Calculated properties

We ran r²SCAN-D4//ωB97X-D3(BJ) on the gas-phase oxidative addition Rh(Me-amd)(CO)2 + HF → RhH(Me-amd)F(CO)2 (Me-amd: N,N'-dimethylacetamidinate) (remark: the same calculation in ωB97M-V missed its lab check on transition metals' reaction enthalpies; a species has a lower, rearranged form) and found that its ΔH of reaction at 298 K is 28.8 kJ/mol.
We ran PBE0-D3(BJ)//ωB97X-D3(BJ) on the reaction of ZrF4 with HBr to form ZrBrF3 and HF in the gas phase (remark: the same calculation in ωB97M-V missed its lab check on transition metals' reaction enthalpies) and found that its ΔH of reaction at 298 K is 20.1 kJ/mol.
We ran CCSD(T)//ωB97X-D3(BJ) on the exchange reaction BBr3(g) + Al(C2H5)3(g) → BBr2CH2CH3(g) + Al(C2H5)2Br(g) (remark: not checked against measurements) and found that its ΔH of reaction at 298 K is -138.4 kJ/mol.
When the reaction of SiCl3NH2 with NH3 to form SiCl2(NH2)2 and HCl in the gas phase is calculated with PW6B95-D3(BJ)//ωB97X-D3(BJ), the ΔH of reaction at 298 K is 16.4 kJ/mol.
We ran CCSD(T)//ωB97X-D3(BJ) on the gas-phase abstraction SiCl(CH3)3 + NH2 → SiCl(CH2)(CH3)2 + NH3 and found that its ΔH of reaction at 298 K is -22.1 kJ/mol.
When the reaction of WO(CH3O)2Cl2 with CH3OH to form WO(CH3O)3Cl and HCl in the gas phase is calculated with PBE0-D3(BJ)//ωB97X-D3(BJ) (remark: the same calculation in ωB97M-V missed its lab check on transition metals' reaction enthalpies), the ΔH of reaction at 298 K is 13.6 kJ/mol.
When the gas-phase oxidative addition Ir(Me-amd)(CO) + Si2H6 → Ir(Me-amd)(SiH3)2(CO) (Me-amd: N,N'-dimethylacetamidinate) is calculated with r²SCAN-D4//ωB97X-D3(BJ) (remark: the same calculation in ωB97M-V missed its lab check on transition metals' reaction enthalpies), the ΔH of reaction at 298 K is -291.4 kJ/mol.
When the gas-phase protolysis Co(Me-amd)2 + HCOOH → Co(Me-amd)(HCOO) + HMe-amd (HMe-amd: N,N'-dimethylacetamidine, Me-amd: N,N'-dimethylacetamidinate) is calculated with PW6B95-D3(BJ)//ωB97X-D3(BJ) (remark: the same calculation in ωB97M-V missed its lab check on transition metals' reaction enthalpies), the ΔH of reaction at 298 K is -27.9 kJ/mol.
We ran ωB97M-V//ωB97X-D3(BJ) on the exchange reaction IrHF5(g) + AlH3(g) → IrH2F4(g) + AlH2F(g) (remark: not checked against measurements; a species has a lower, rearranged form; strong spin-orbit coupling is left out) and found that its ΔH of reaction at 298 K is -345.8 kJ/mol, its Gibbs free energy of reaction at 100 °C and 1 bar is -352.0 kJ/mol, its Gibbs free energy of reaction at 200 °C and 1 bar is -354.1 kJ/mol, its Gibbs free energy of reaction at 300 °C and 1 bar is -356.1 kJ/mol and its Gibbs free energy of reaction at 400 °C and 1 bar is -358.2 kJ/mol.
We ran PBE0-D3(BJ)//ωB97X-D3(BJ) on the reaction of GeCl2I2 with HI to form GeClI3 and HCl in the gas phase and found that its ΔH of reaction at 298 K is -13.1 kJ/mol.
When the gas-phase abstraction Ir(MeCp)(chd) + O → Ir(cyclo[CH2CHCHCHCHCH])(MeCp) + OH (chd: 1,3-cyclohexadiene) is calculated with r²SCAN-D4//ωB97X-D3(BJ) (remark: the same calculation in ωB97M-V missed its lab check on transition metals' reaction enthalpies), the ΔH of reaction at 298 K is -82.4 kJ/mol.
We ran PBE0-D3(BJ)//ωB97X-D3(BJ) on the reaction of Al(CH3)(NH2)Cl with NH3 to form Al(NH2)2Cl and CH4 in the gas phase and found that its ΔH of reaction at 298 K is -79.7 kJ/mol.
We ran PW6B95-D3(BJ)//ωB97X-D3(BJ) on the gas-phase abstraction Mo((CH3)3CN)2Cl2 + SiCl3 → Mo((CH3)3CN)2Cl + SiCl4 (remark: the same calculation in ωB97M-V missed its lab check on transition metals' reaction enthalpies) and found that its ΔH of reaction at 298 K is -40.0 kJ/mol.
We ran PW6B95-D3(BJ)//ωB97X-D3(BJ) on the gas-phase silylation reaction SnCl2 + SiHCl3 → Sn(SiCl3)Cl + HCl (remark: not checked against measurements) and found that its ΔH of reaction at 298 K is 123.2 kJ/mol.
When the exchange reaction TiI4(g) + Ga(CH3)3(g) → Ti(CH3)I3(g) + Ga(CH3)2I(g) is calculated with PBE0-D3(BJ)//ωB97X-D3(BJ) (remark: not checked against measurements), the ΔH of reaction at 298 K is -3.1 kJ/mol.
We ran r²SCAN-D4//ωB97X-D3(BJ) on the exchange reaction TiH2Cl2(g) + AlH3(g) → TiH3Cl(g) + AlH2Cl(g) (remark: not checked against measurements) and found that its ΔH of reaction at 298 K is 50.8 kJ/mol.
We ran PBE0-D3(BJ)//ωB97X-D3(BJ) on the reaction of Hf(OH)3Cl with H2O to form Hf(OH)4 and HCl in the gas phase (remark: the same calculation in ωB97M-V missed its lab check on transition metals' reaction enthalpies) and found that its ΔH of reaction at 298 K is 44.3 kJ/mol.
When the gas-phase ligand exchange via proton transfer ScBr3 + HN(CH3)2 → Sc(N(CH3)2)Br2 + HBr is calculated with CCSD(T)//ωB97X-D3(BJ) (remark: the same calculation in ωB97M-V missed its lab check on transition metals' reaction enthalpies), the ΔH of reaction at 298 K is 76.3 kJ/mol.
We ran PW6B95-D3(BJ)//ωB97X-D3(BJ) on the exchange reaction NiCl2(g) + Al(C2H5)3(g) → Ni(C2H5)Cl(g) + Al(C2H5)2Cl(g) (remark: not checked against measurements) and found that its ΔH of reaction at 298 K is -33.1 kJ/mol.
When the gas-phase ligand exchange Si(CH2CH3)2(CH3)2 + Zn(C2H5)2 → Si(CH2CH3)3(CH3) + Zn(C2H5)(CH3) is calculated with PW6B95-D3(BJ)//ωB97X-D3(BJ) (remark: not checked against measurements), the ΔH of reaction at 298 K is -9.0 kJ/mol.
We ran ωB97M-V//ωB97X-D3(BJ) on the gas-phase ligand exchange Hf(N(CH3)2)4 + AlCl3 → Hf(N(CH3)2)3Cl + Al(N(CH3)2)Cl2 (remark: not checked against measurements) and found that its ΔH of reaction at 298 K is -65.6 kJ/mol, its Gibbs free energy of reaction at 100 °C and 1 bar is -65.0 kJ/mol, its Gibbs free energy of reaction at 200 °C and 1 bar is -65.3 kJ/mol, its Gibbs free energy of reaction at 300 °C and 1 bar is -65.7 kJ/mol and its Gibbs free energy of reaction at 400 °C and 1 bar is -66.1 kJ/mol.
When the reaction of SiCl(CH3)(OH)2 with H2O to form SiCl(OH)3 and CH4 in the gas phase is calculated with ωB97M-V//ωB97X-D3(BJ), the ΔH of reaction at 298 K is -102.7 kJ/mol, the Gibbs free energy of reaction at 100 °C and 1 bar is -95.5 kJ/mol, the Gibbs free energy of reaction at 200 °C and 1 bar is -93.4 kJ/mol, the Gibbs free energy of reaction at 300 °C and 1 bar is -91.1 kJ/mol and the Gibbs free energy of reaction at 400 °C and 1 bar is -88.8 kJ/mol.
When the gas-phase protolysis BBr3 + CH3C(O)OH → BBr2OC(CH3)(O) + HBr is calculated with PW6B95-D3(BJ)//ωB97X-D3(BJ), the ΔH of reaction at 298 K is -26.4 kJ/mol.
When the gas-phase protolysis SiCl2(OCH3)2 + CH3OH → SiCl(OCH3)3 + HCl is calculated with CCSD(T)//ωB97X-D3(BJ), the ΔH of reaction at 298 K is -26.4 kJ/mol.
When the gas-phase ligand exchange Nb(CH3)2Cl3 + Al(CH3)3 → Nb(CH3)3Cl2 + Al(CH3)2Cl is calculated with PBE0-D3(BJ)//ωB97X-D3(BJ) (remark: not checked against measurements), the ΔH of reaction at 298 K is -21.2 kJ/mol.
We ran r²SCAN-D4//ωB97X-D3(BJ) on Br + Ga(CH3)3 → HBr + Ga(CH2)(CH3)2 (abstraction, gas phase) and found that its ΔH of reaction at 298 K is 32.7 kJ/mol.
When the gas-phase protolysis Hf(N(CH3)2)3Cp + HCOOH → Hf(N(CH3)2)2(HCOO)Cp + HN(CH3)2 is calculated with PBE0-D3(BJ)//ωB97X-D3(BJ) (remark: the same calculation in ωB97M-V missed its lab check on transition metals' reaction enthalpies), the ΔH of reaction at 298 K is -97.8 kJ/mol.
We ran ωB97M-V//ωB97X-D3(BJ) on the gas-phase oxidative addition Rh(EtCp)(CO) + PH3 → RhH(EtCp)(PH2)(CO) (remark: this method missed its lab check on transition metals' reaction enthalpies) and found that its ΔH of reaction at 298 K is -168.7 kJ/mol, its Gibbs free energy of reaction at 100 °C and 1 bar is -106.1 kJ/mol, its Gibbs free energy of reaction at 200 °C and 1 bar is -89.2 kJ/mol, its Gibbs free energy of reaction at 300 °C and 1 bar is -72.4 kJ/mol and its Gibbs free energy of reaction at 400 °C and 1 bar is -55.9 kJ/mol.
We ran ωB97M-V//ωB97X-D3(BJ) on the gas-phase oxygen atom transfer reaction CoCl2 + N2O → CoOCl2 + N2 (remark: this method missed its lab check on transition metals' reaction enthalpies) and found that its ΔH of reaction at 298 K is 50.7 kJ/mol, its Gibbs free energy of reaction at 100 °C and 1 bar is 43.6 kJ/mol, its Gibbs free energy of reaction at 200 °C and 1 bar is 41.3 kJ/mol, its Gibbs free energy of reaction at 300 °C and 1 bar is 38.9 kJ/mol and its Gibbs free energy of reaction at 400 °C and 1 bar is 36.4 kJ/mol.
We ran PBE0-D3(BJ)//ωB97X-D3(BJ) on the reaction of RuF5 with HCOOH to form Ru(HCOO)F4 and HF in the gas phase (remark: the same calculation in ωB97M-V missed its lab check on transition metals' reaction enthalpies) and found that its ΔH of reaction at 298 K is -84.5 kJ/mol.
When the gas-phase abstraction Ni(dmap)2 + OH → Ni(CH3N(CH2)CH2CH(CH3)O)(dmap) + H2O (dmap: 1-dimethylamino-2-propoxide) is calculated with PW6B95-D3(BJ)//ωB97X-D3(BJ) (ωB97X-V for some structures) (remark: the same calculation in ωB97M-V missed its lab check on transition metals' reaction enthalpies; spin-contaminated), the ΔH of reaction at 298 K is -122.2 kJ/mol.
We ran CCSD(T)//ωB97X-D3(BJ) on the reaction of RuOF3I with HI to form RuOF2I2 and HF in the gas phase (remark: the same calculation in ωB97M-V missed its lab check on transition metals' reaction enthalpies) and found that its ΔH of reaction at 298 K is -94.8 kJ/mol.